DFT results

γ-Sr2GeSe4 | r²SCAN+rVV10 | pressure derivative of the band gap: -35.7 meV/GPa | calculated change in band gap per unit volumetric strain: 1.18 eV | calculated aV (lowest direct gap): 1.18 eV | bulk modulus B: 33.0 GPa